Simulation summary

Calculations on monoclinic Ba₃Mg₂Bi₄ (C2/m) with r2SCAN+rVV10 yield a mean Bader basin volume (Ba) of 30.5 Å³, a mean Bader basin volume (Mg) of 9.0 Å³ and a mean Bader basin volume (Bi) of 55.6 Å³.

With DFT-r2SCAN, we obtain for tetragonal Hf₅TaSi₄ (P4/m) a mean Bader basin volume (Hf) of 15.1 Å³, a mean Bader basin volume (Ta) of 19.2 Å³ and a mean Bader basin volume (Si) of 20.0 Å³.

Calculations on tetragonal Sc₂IrPt (P4/mmm) with DFT-r2SCAN yield a mean Bader basin volume (Sc) of 9.8 Å³, a mean Bader basin volume (Ir) of 24.8 Å³ and a mean Bader basin volume (Pt) of 24.2 Å³.

With r2SCAN+U, we obtain for rhombohedral PbNi₂GeO₆ (R3) a mean Bader basin volume (Pb) of 13.8 Å³, a mean Bader basin volume (Ni) of 8.8 Å³, a mean Bader basin volume (Ge) of 6.6 Å³ and a mean Bader basin volume (O) of 11.5 Å³.

With r2SCAN+rVV10, we obtain for orthorhombic RbAuPuS₃ (Cmcm) a mean Bader basin volume (Rb) of 26.9 Å³, a mean Bader basin volume (Au) of 22.6 Å³, a mean Bader basin volume (Pu) of 18.5 Å³ and a mean Bader basin volume (S) of 28.2 Å³.

With r2SCAN+rVV10, we obtain for tetragonal RaAl₂Se₄ (I422) a mean Bader basin volume (Ra) of 32.2 Å³, a mean Bader basin volume (Al) of 6.0 Å³ and a mean Bader basin volume (Se) of 40.0 Å³.

With DFT-r2SCAN, we obtain for Ba4GeSi (R-3m) a mean Bader basin volume (Ba) of 35.3 Å³, a mean Bader basin volume (Ge) of 57.8 Å³ and a mean Bader basin volume (Si) of 57.4 Å³.

Calculations on orthorhombic Y₂NiIr (Amm2) with DFT-r2SCAN yield a mean Bader basin volume (Y) of 16.0 Å³, a mean Bader basin volume (Ni) of 21.9 Å³ and a mean Bader basin volume (Ir) of 29.5 Å³.